Simulation summary

At the r2SCAN level, RbAuBr₄ (rubidium tetrabromoaurate) [P2₁/c, monoclinic] shows a net spin moment of 0.00 μB/atom.
At the r2SCAN level, LiTi₂WIn₂ [P4/mmm, tetragonal] (remark: the magnetic order is undecided) shows a net spin moment of 0.04 μB/atom.
According to r2SCAN+rVV10, BaBi2 [P21/m] has a net spin moment of 0.00 μB/atom.
According to r2SCAN+D4, Br2O [Pna21] has a net spin moment of 0.00 μB/atom.